Calculated properties

With r2SCAN with spin–orbit coupling, we obtain for rhombohedral NaBa₃NbS₆ (R-3c, rhombohedral) a spin-orbit-induced spin splitting in the valence band of 0.00 meV, a linear spin-splitting coefficient for holes of 0.00 eV Å, a CB spin splitting of 0.00 meV and a k-linear conduction-band spin-splitting coefficient of 0.00 eV Å.
Calculations on RbK2NaH4 (Cmcm) with r2SCAN with spin–orbit coupling yield a spin-orbit-induced spin splitting in the valence band of 0.00 meV, a linear spin-splitting coefficient for holes of 0.00 eV Å, a CB spin splitting of 0.00 meV and a k-linear conduction-band spin-splitting coefficient of 0.00 eV Å.
Calculations on Zn2(BO3)Cl (R-3c) with r2SCAN with spin–orbit coupling yield a spin-orbit-induced spin splitting in the valence band of 0.00 meV, a linear spin-splitting coefficient for holes of 0.00 eV Å, a CB spin splitting of 0.00 meV and a k-linear conduction-band spin-splitting coefficient of 0.00 eV Å.
With r2SCAN with spin–orbit coupling, we obtain for orthorhombic YZnInTe₃ (Cmcm, orthorhombic) a spin-orbit-induced spin splitting in the valence band of 0.00 meV, a linear spin-splitting coefficient for holes of 0.00 eV Å, a CB spin splitting of 0.00 meV and a k-linear conduction-band spin-splitting coefficient of 0.00 eV Å.
With r2SCAN with spin–orbit coupling, we obtain for monoclinic LuSbI₆ (C2, monoclinic) a spin-orbit-induced spin splitting in the valence band of 120 meV and a CB spin splitting of 110 meV.
With r2SCAN with spin–orbit coupling, we obtain for orthorhombic Cu₂TeSeS₂ (Cmc2₁, orthorhombic) a spin-orbit-induced spin splitting in the valence band of 0.00 meV, a linear spin-splitting coefficient for holes of 0.08 eV Å and a CB spin splitting of 67 meV.
Calculations on triclinic C₁₃H₂₀ClGaN₂O₂ (P-1, triclinic) with r2SCAN with spin–orbit coupling yield a spin-orbit-induced spin splitting in the valence band of 0.00 meV, a linear spin-splitting coefficient for holes of 0.00 eV Å, a CB spin splitting of 0.00 meV and a k-linear conduction-band spin-splitting coefficient of 0.00 eV Å.
With r2SCAN with spin–orbit coupling, we obtain for rhombohedral InSbO₃ (R-3, rhombohedral) a spin-orbit-induced spin splitting in the valence band of 0.00 meV, a linear spin-splitting coefficient for holes of 0.00 eV Å, a CB spin splitting of 0.00 meV and a k-linear conduction-band spin-splitting coefficient of 0.00 eV Å.
With r2SCAN with spin–orbit coupling, we obtain for tetragonal LiYOTe (P4/nmm, tetragonal) a spin-orbit-induced spin splitting in the valence band of 0.00 meV, a linear spin-splitting coefficient for holes of 0.00 eV Å, a CB spin splitting of 0.00 meV and a k-linear conduction-band spin-splitting coefficient of 0.00 eV Å.
Calculations on Sr2Bi2O5 (P21/c) with r2SCAN with spin–orbit coupling yield a spin-orbit-induced spin splitting in the valence band of 0.00 meV, a linear spin-splitting coefficient for holes of 0.00 eV Å, a CB spin splitting of 0.00 meV and a k-linear conduction-band spin-splitting coefficient of 0.00 eV Å.
Calculations on monoclinic silver tetracyanoaurate (P2/c, monoclinic) with r2SCAN with spin–orbit coupling yield a spin-orbit-induced spin splitting in the valence band of 0.00 meV, a linear spin-splitting coefficient for holes of 0.00 eV Å, a CB spin splitting of 0.00 meV and a k-linear conduction-band spin-splitting coefficient of 0.00 eV Å.
Calculations on monoclinic Ag₂Pd(NO₂)₄ (P2₁/c, monoclinic) with r2SCAN with spin–orbit coupling yield a spin-orbit-induced spin splitting in the valence band of 0.00 meV, a linear spin-splitting coefficient for holes of 0.00 eV Å, a CB spin splitting of 0.00 meV and a k-linear conduction-band spin-splitting coefficient of 0.00 eV Å.
With r2SCAN with spin–orbit coupling, we obtain for C10H16CuIN4S2 (C2/c) a spin-orbit-induced spin splitting in the valence band of 0.00 meV, a linear spin-splitting coefficient for holes of 0.00 eV Å, a CB spin splitting of 0.00 meV and a k-linear conduction-band spin-splitting coefficient of 0.00 eV Å.
Calculations on triclinic C₁₀H₁₁NO₃S (P-1, triclinic) with r2SCAN with spin–orbit coupling yield a spin-orbit-induced spin splitting in the valence band of 0.00 meV, a linear spin-splitting coefficient for holes of 0.00 eV Å, a CB spin splitting of 0.00 meV and a k-linear conduction-band spin-splitting coefficient of 0.00 eV Å.
With r2SCAN with spin–orbit coupling, we obtain for rhombohedral BiMgO₃ (R-3, rhombohedral) a spin-orbit-induced spin splitting in the valence band of 0.00 meV, a linear spin-splitting coefficient for holes of 0.00 eV Å, a CB spin splitting of 0.00 meV and a k-linear conduction-band spin-splitting coefficient of 0.00 eV Å.
Calculations on PdIrVO6 (P-31c) with r2SCAN with spin–orbit coupling yield a spin-orbit-induced spin splitting in the valence band of 0.00 meV, a linear spin-splitting coefficient for holes of 0.00 eV Å, a CB spin splitting of 0.00 meV and a k-linear conduction-band spin-splitting coefficient of 0.00 eV Å.
Calculations on K2CaCdAs2 (P-4m2) with r2SCAN with spin–orbit coupling yield a spin-orbit-induced spin splitting in the valence band of 0.00 meV, a CB spin splitting of 0.00 meV and a k-linear conduction-band spin-splitting coefficient of 0.05 eV Å.
With r2SCAN with spin–orbit coupling, we obtain for trigonal CsY(SeO₄)₂ (P-3, trigonal) a spin-orbit-induced spin splitting in the valence band of 0.00 meV, a linear spin-splitting coefficient for holes of 0.00 eV Å, a CB spin splitting of 0.00 meV and a k-linear conduction-band spin-splitting coefficient of 0.00 eV Å.
Calculations on LaYS3 (Pnma) with r2SCAN with spin–orbit coupling yield a spin-orbit-induced spin splitting in the valence band of 0.00 meV, a linear spin-splitting coefficient for holes of 0.00 eV Å, a CB spin splitting of 0.00 meV and a k-linear conduction-band spin-splitting coefficient of 0.00 eV Å.
With r2SCAN with spin–orbit coupling, we obtain for Ba3H5Br (Cmcm) a spin-orbit-induced spin splitting in the valence band of 0.00 meV, a linear spin-splitting coefficient for holes of 0.00 eV Å, a CB spin splitting of 0.00 meV and a k-linear conduction-band spin-splitting coefficient of 0.00 eV Å.
With r2SCAN with spin–orbit coupling, we obtain for alpha-cadmium sulfate (Pmn2₁, orthorhombic) a spin-orbit-induced spin splitting in the valence band of 0.00 meV and a CB spin splitting of 0.00 meV.
Calculations on Sr2MgWO6 (P21/c) with r2SCAN with spin–orbit coupling yield a spin-orbit-induced spin splitting in the valence band of 0.00 meV, a linear spin-splitting coefficient for holes of 0.00 eV Å, a CB spin splitting of 0.00 meV and a k-linear conduction-band spin-splitting coefficient of 0.00 eV Å.
With r2SCAN with spin–orbit coupling, we obtain for Cs2SnAs2O6 (P-3m1) a spin-orbit-induced spin splitting in the valence band of 0.00 meV, a linear spin-splitting coefficient for holes of 0.00 eV Å, a CB spin splitting of 0.00 meV and a k-linear conduction-band spin-splitting coefficient of 0.00 eV Å.
Calculations on monoclinic Cu₃InTiSe₄ (P2₁/m, monoclinic) with r2SCAN with spin–orbit coupling yield a spin-orbit-induced spin splitting in the valence band of 0.00 meV, a linear spin-splitting coefficient for holes of 0.00 eV Å, a CB spin splitting of 0.00 meV and a k-linear conduction-band spin-splitting coefficient of 0.00 eV Å.
With r2SCAN with spin–orbit coupling, we obtain for triclinic CaFe(NO)(CN)₅·4H₂O (P-1, triclinic) a spin-orbit-induced spin splitting in the valence band of 0.00 meV, a linear spin-splitting coefficient for holes of 0.00 eV Å, a CB spin splitting of 0.00 meV and a k-linear conduction-band spin-splitting coefficient of 0.00 eV Å.
Calculations on triclinic C₁₆H₁₁CdIN₂O (P-1, triclinic) with r2SCAN with spin–orbit coupling yield a spin-orbit-induced spin splitting in the valence band of 0.00 meV, a linear spin-splitting coefficient for holes of 0.00 eV Å, a CB spin splitting of 0.00 meV and a k-linear conduction-band spin-splitting coefficient of 0.00 eV Å.
Calculations on tetragonal Cs₂TiI₂Cl₄ (I4/mmm, tetragonal) with r2SCAN with spin–orbit coupling yield a spin-orbit-induced spin splitting in the valence band of 0.00 meV, a linear spin-splitting coefficient for holes of 0.00 eV Å, a CB spin splitting of 0.00 meV and a k-linear conduction-band spin-splitting coefficient of 0.00 eV Å.
Calculations on orthorhombic Ba₂InGaS₅ (Cmc2₁, orthorhombic) with r2SCAN with spin–orbit coupling yield a spin-orbit-induced spin splitting in the valence band of 0.00 meV and a CB spin splitting of 0.00 meV.
With r2SCAN with spin–orbit coupling, we obtain for monoclinic RbHCl (P2₁/c, monoclinic) a spin-orbit-induced spin splitting in the valence band of 0.00 meV, a linear spin-splitting coefficient for holes of 0.00 eV Å, a CB spin splitting of 0.00 meV and a k-linear conduction-band spin-splitting coefficient of 0.00 eV Å.
With r2SCAN with spin–orbit coupling, we obtain for NbCoSn half-Heusler a spin-orbit-induced spin splitting in the valence band of 59 meV, a CB spin splitting of 0.00 meV and a k-linear conduction-band spin-splitting coefficient of 0.07 eV Å.
With r2SCAN with spin–orbit coupling, we obtain for monoclinic C₁₁H₁₁NO₂ (P2₁, monoclinic) a spin-orbit-induced spin splitting in the valence band of 0.00 meV and a CB spin splitting of 0.00 meV.
With r2SCAN with spin–orbit coupling, we obtain for Y2Te3 (Fddd) a spin-orbit-induced spin splitting in the valence band of 0.00 meV, a linear spin-splitting coefficient for holes of 0.00 eV Å, a CB spin splitting of 0.00 meV and a k-linear conduction-band spin-splitting coefficient of 0.00 eV Å.